Simulation summary

MgPb2S2Se (P3m1), neutral S monovacancy (next to 6 Pb), 24-atom cell
functional: hybrid DFT (HSE06)
computed widest gap near the Fermi level: 0.950 eV
computed gap between filled and empty levels: 0.950 eV

S5Se5Sn3Zr2 (P1)
functional: rVV10
density of states within about 0.4 eV of the Fermi level: 0.244 states/eV per atom

As3NbP3Ta5 (P3m1), S substituting for P (site 1 of 3), 1 in 9
functional: DFT (PBEsol)
substitution energy: -0.17 eV

Pb5Se7Sn2(010) slab (C2/m), 13.4 Å film
functional: DFT (LDA)
electron affinity: 4.05 eV

In3MnS8Zn2 (R-3m)
functional: PBEsol+DMFT
largest lasting moment of a d shell in the paramagnet: 3.980 μB
largest instantaneous moment of a d shell: 4.102 μB

In2Te5 (C2/m), 2D slab, 3 layers
functional: DFT (LDA)
computed smallest direct gap: 1.095 eV

Hf3S4Se4Ti, 2D slab
functional: DFT (r2SCAN)
electron affinity: 5.46 eV

In2Mg3Sn3 (P-1), Bi substituting for Sn (next to 4 In, 6 Mg and 2 Sn), 1 in 12
functional: AM05
density of states within about 0.4 eV of the Fermi level: 0.425 states/eV per atom